DFT results

[vdW-DF-cx] Cr2PtB2 (Immm, #71) (remark: not the ground state; doubtful: it includes the strain energy of another functional's geometry): formation enthalpy = -0.24 eV/atom
[PBEsol+D3(BJ)] Ga3Se2S (P3m1, #156): calculated bandgap = 0.88 eV